According to DSH, TiPtSi in F-43m (at 3 GPa) has a calculated band-gap energy of 1.6 eV. At the HSE03 level, La$_2$PtTe in R$\bar{3}$m, rhombohedral shows a calculated band-gap energy of 0.0 eV. According to SevenNet-0 (machine-learned potential), ordered Mg$_{0.5}$Hg$_{0.5}$O in C2/c, monoclinic has a volume per atom of 14 Å^3/atom. According to r2SCAN, RuNi2Ge3 in P4/mmm has a DOS within ~0.4 eV of E$_F$ of 0.386 states/eV per atom and a maximum phonon frequency at Γ (simulation cell) of 237.2 cm⁻¹. At the PBEsol level, Mg$_2$Ga in P$\bar{6}$2m, hexagonal shows a DOS within ~0.2 eV of E$_F$ of 0.314 states/eV per atom. According to PBEsol, half-Heusler DyPtBi has a magnetization M of 1.6 μB/atom. At the r2SCAN+rVV10 level, In2S3 in R-3c (+1.5% shear strain between [0001] and [1-100]) shows a strain energy E$_s$ of 0.358 meV per atom and a τ of 0.346 GPa. According to HSE06, Sc$_4$Al$_3$GaO$_{12}$ in P$\bar{1}$, triclinic has a min. optical phonon freq. at Γ (imag. as negative) of 133.8 cm⁻¹. According to revTPSS, SbTe$_5$ in P2/m, monoclinic (+2% isotropic strain within the (001) plane) has a DOS within ~0.2 eV of E$_F$ of 0.473 states/eV per atom. At the r2SCAN level, TaV$_2$Ga in P4/mmm, tetragonal shows a ρ(300 K) of 31 uOhm cm. At the WC level, BeZn$_3$Te$_4$ in I$\bar{4}$2m, tetragonal (-2% isotropic strain within the (001) plane) shows a volume per atom of 26 Å^3/atom. At the optB88-vdW level, Ta$_2$NbC$_3$ in Amm2, orthorhombic shows a DOS within ~0.4 eV of E$_F$ of 0.751 states/eV per atom.